Simulation summary

According to DFT-PBEsol, Hf2ScMn3Ge3 in Amm2, No. 38 has an energy of mixing from ScMnGe and HfMnGe in the P-62m structure of -5.596 meV/atom, a Poisson's ratio (Hill average) of 0.220, a longitudinal speed of sound in a polycrystal of 4.843 km/s, a transverse speed of sound in a polycrystal of 2.902 km/s and an elastic Debye temperature of 383.3 K.